When the Hg–Mg antisite pair in HgMgS2 (R3m) (charge: 0) is calculated with DFT (r2SCAN), the antisite pair formation energy (nearby sites) is -0.05 eV.
We ran DFT (r2SCAN) on the Mn–Sn antisite pair in MnSn2 (I4/mcm) (charge: 0) and found that its antisite pair formation energy (nearby sites) is 1.66 eV.
We ran DFT (r2SCAN) on the As–Ni antisite pair in As2Ni2Sr (I4/mmm) (charge: 0) and found that its antisite pair formation energy (nearby sites) is 3.57 eV.
When Cu and La on each other's sites in La3CuO6 (P2/m) (charge: 0) is calculated with DFT (r2SCAN) (remark: ends as another defect, in which an exchanged atom lies far from the site that it was given), the antisite pair formation energy (nearby sites) is 0.94 eV.
We ran DFT (r2SCAN) on the Sn–Ta antisite pair in thoreaulite (O6SnTa2) (charge: 0) and found that its antisite pair formation energy (nearby sites) is 4.73 eV.
We ran DFT (r2SCAN) on the In–Sn antisite pair in half-Heusler InLiSn (F-43m) (charge: 0) and found that its antisite pair formation energy (nearby sites) is 0.22 eV.
When the B–Co antisite pair in B2Co2Y (I4/mmm) (charge: 0) is calculated with DFT (r2SCAN), the antisite pair formation energy (nearby sites) is 3.56 eV.
We ran DFT (r2SCAN) on the C–Nb antisite pair in CNb2 (Pnma) (charge: 0) (remark: ends as another defect, in which an exchanged atom lies far from the site that it was given) and found that its antisite pair formation energy (nearby sites) is 11.45 eV.
We ran DFT (r2SCAN) on the Ca–Ir antisite pair in orthorhombic perovskite CaIrO3 (charge: 0) and found that its antisite pair formation energy (nearby sites) is 2.43 eV.
When the S–Se antisite pair in S3Sc3Se (I4132) (charge: 0) is calculated with DFT (r2SCAN), the antisite pair formation energy (nearby sites) is -0.05 eV.
We ran DFT (r2SCAN) on the Al–Pt antisite pair in Al2Pt5Y (I4/mmm) (charge: 0) and found that its antisite pair formation energy (nearby sites) is 2.63 eV.
We ran DFT (r2SCAN) on the Ni–Sb antisite pair in Hf6NiSb2 (P-62m) (charge: 0) and found that its antisite pair formation energy (nearby sites) is 2.37 eV.